Computed values

compound, case, functional, remark, "O 1s binding energy shift in the initial-state approximation, relative to the O mean in the pristine film [eV]", initial-state O 1s core-level shift (CLS) from the same atom's binding energy in the pristine structure [eV]
InGaZnO₄ quenched into the amorphous state at 270 K ps⁻¹, "O atom (bonded to 2 In and 2 Zn; 2.86 Å from the defect) at an O vacancy holding two H (charge 0; as two H on metals; the missing O was bonded to 2 Ga and 1 Zn; nearest metals Zn at 1.8 Å, Ga at 2.0 Å, Ga at 2.2 Å, In at 3.6 Å and Zn at 3.7 Å)", r²SCAN, not checked against measurements; a learned potential made the glass; includes a lasting rearrangement of the glass; with the core hole its sign may differ, 0.02, -0.12